| crystal | symmetry | system | method | remark | result |
|---|---|---|---|---|---|
| IrCo2Al | P4/mmm | - | GGA-PBEsol | - | softest optical mode frequency at q = 0 (negative if unstable) 155.0 cm^-1 |
| La2PtAl | R3m | (11-20) face, 13.6 Å film | r²SCAN | - | DOS near EF (about ±0.2 eV) 0.841 states/eV per atom |
| KMnCl3 | P4/mbm | (100) face, 10.3 Å film | BEEF-vdW | not the ground state | magnetic moment per atom 1.00 μB/atom |
| Be2H3BO5 | P1 | V_Be⁰ center (site 1 of 2), 33-atom cell | r²SCAN+D3(BJ) | - | average outward relaxation of the first-neighbor shell around the defect 0.105 Å; maximum atomic displacement in the host lattice 0.477 Å |